Computed values

Within r²SCAN, orthorhombic Pd3Au5 (space group Cmmm) is found to have a N_4d(E_F) of Pd in states/(eV·Pd atom) of 0.38 and a N_5d(E_F) of Au in states/(eV·Au atom) of 0.11.
Within r²SCAN, hexagonal BaSr4InAl5 (space group P-6m2) is found to have a resistivity–mean free path product along the worst axis of 31.7 ×10⁻¹⁶ Ω m² and a charge-current spin polarization P_j of 7 %.